1. Cr₃Cu₂SbSe₈ (R3̄m), neutral Cu monovacancy (V_Cu), 28-atom simulation cell: r2SCAN DOS within ~0.4 eV of EF 0.354 states/eV per atom, DOS spin polarization near EF 25.71 %, total magnetization of the cell 16.68 μB, max. atomic spin moment ms 3.002 μB